First-principles data

r²SCAN gives NaCaLuH6 (space group P-6) (-0.5% biaxial strain parallel to (0001)) (remark: without LO-TO splitting) a highest Γ-point phonon frequency of 1264 cm-1.
rev-vdW-DF2 gives B2 RhAl (space group Pm-3m) (-2% biaxial strain parallel to (110)) a density of states N(E) averaged over approximately EF ± 0.2 eV of 0.312 states/eV per atom, a mean carrier speed at the Fermi energy of 5.135 10⁵ m/s, a strain energy of 13.34 meV/atom and a ⟨σ∥⟩ (tension positive) of -8.313 GPa.
PET-OMat-S (machine-learned potential) predicts that Mg6Se4TeS (space group Cm) (remark: without LO-TO splitting) has a highest Γ-point phonon frequency of 324 cm-1.
GGA-PBEsol predicts that SrTaP2O8 (space group C2/m) has a density of states N(E) averaged over approximately EF ± 0.4 eV of 0.421 states/eV per atom.
PET-OMat-S (machine-learned potential) gives ZrSiC2 (space group P63mc) a G_Hill of 55.41 GPa, an aggregate Young's modulus Y (VRH) of 149.2 GPa, a C11 of 262.1 GPa, a C12 of 98.94 GPa, a C13 of 122.9 GPa and a C33 of 242.3 GPa.
GGA-PBEsol predicts that LiCdInSe3 (space group Cm) (+2.4% (001) biaxial strain, out-of-plane dimension fixed) has a strain energy of 7.766 meV/atom and a ⟨σ∥⟩ (tension positive) of 1.861 GPa.
HSE predicts that LaLuSbTe (space group R3m) has a formation energy per atom of -1.51 eV atom⁻¹.
r²SCAN predicts that Ba2CuN2 (space group I4/mmm) has a calculated bandgap of 0.00 eV.